First-principles data

Compound & Symmetry & System & Functional & Electron work function [eV] \\
\hline
CaNi4Sn2 & I4/mcm & (100) surface, no spin & r²SCAN & 3.14 \\
L12 Ni$_{3}$Ge (111) surface & - & NM calculation & PBEsol & 5.02 \\
1T-TiSe2 & P-3m1 & (0001) surface & optB86b-vdW & 5.52 \\
BiAg$_{3}$Se$_{4}$ (102) surface & I-42m & - & r2SCAN+rVV10 & 5.54 \\
Fe3CoGa & R-3m & (10-10) surface & r²SCAN & 4.15 \\
Bi$_{2}$Sb$_{2}$S$_{3}$ (10-17) surface & R-3m & - & r2SCAN+rVV10 & 4.30 \\
Al$_{3}$Hf$_{5}$N (11-20) surface & P6$_{3}$/mcm & - & r²SCAN & 4.53 \\
Be$_{2}$PtTa$_{2}$ (210) surface & P4/mbm & - & r²SCAN & 4.81 \\